Simulation summary

DFT-r2SCAN run on CuAu2Sn4 [C2/m] finished: mean bond length between the Cu site and its 8 nearest neighbours = 2.704 angstrom